Computed values

Formula; Case; Functional; Remark; q_ads (Bader) [e]; Work-function difference between the surface with and without the adsorbate [eV]; Maximum harmonic vibrational wavenumber of the adsorbate [1/cm]
CH2CH2I on the (0001) surface of ruthenium precovered with 2.0 CH2CHCHCH2 species per nm²; 1.02 nm² surface supercell; rev-vdW-DF2; an adsorbed state may be short-lived; -0.26; -0.27; 3010
COOH adsorbed on the MeCp-precovered Ir(211) surface (1.6 MeCp/nm²); 1.82 nm² surface supercell; rev-vdW-DF2; -; -0.42; -0.12; 3504
SiH3(ads) on Cl-precovered Mo(321) with an Cl areal density of 7.2 × 10^14 cm⁻²; 1.11 nm² surface supercell; rev-vdW-DF2; -; -0.42; -0.03; 2138
N2H4 adsorbed on Rh(111) precovered with 1.9 (EtCp) per nm²; 1.57 nm² cell; rev-vdW-DF2; -; 0.16; 0.00; 3379